{"compound": "alpha-PbO2-type GeO2", "system": "germanium-site palladium, 1 in 8", "method": "PET-OMAD-S (machine-learned potential)", "ΔE_sub [eV]": 4.22}
{"compound": "Sc2Pd4ZnIn", "space_group": "R-3m", "system": "Ta substituting for Sc, 1 in 8", "method": "DFT (PBEsol)", "ΔE_sub [eV]": 1.83}